DFT results

Within HSE06 on r2SCAN geometries, an In atom (neighbours O at 2.12, 2.15, 2.26 and 2.28 Å; H at 1.72 Å; nearest metal Zn at 3.24 Å; 1.72 Å from the defect) at interstitial H (charge -1; as H on metal; nearest metals In at 1.7 Å, Ga at 2.9 Å, In at 2.9 Å, Ga at 3.4 Å and Ga at 3.5 Å) in low-density amorphous structure of InGaZnO₄ at 5.53 grams per cubic centimetre (remark: such values missed their lab check, which had only other elements; a learned potential made the glass; usually not the lowest form at this charge; includes a lasting rearrangement of the glass) is found to have a quadrupole coupling C_Q of ¹¹⁵In of -535 MHz and a field-gradient asymmetry η of 0.69.